DFT results

DD-PBE0 run on interstitial H in amorphous Ga-Zn oxide (Ga:Zn = 1:1) (remark: a learned potential made the glass; not checked against measurements; in r2SCAN it would probably ionise first at some sites) finished: lowest single-hop barrier, standard deviation over sites (q = -1, H moves among the metals) = 0.44 eV
RPBE//rev-vdW-DF2 run on splitting of an adsorbed H2 molecule into 2 H adatoms on Mo(110) (remark: not checked against measurements) finished: surface reaction energy ΔE, each adsorbate in its own cell = -0.95 eV